First-principles data

At the DFT (PBEsol) level, PbSn2HgTe4 (Cmmm) shows a density of states within about 0.2 eV of the Fermi level of 0.272 states/eV per atom.
At the r2SCAN meta-GGA level, LiIn2BiSe2 (I-4m2) shows a density of states within about 0.2 eV of the Fermi level of 0.103 states/eV per atom, a shear modulus (Hill average) of 15.23 GPa, a Young's modulus (Hill average) of 39.69 GPa, an elastic constant C11 of 66.79 GPa, an elastic constant C12 of 18.54 GPa and an elastic constant C13 of 26.73 GPa.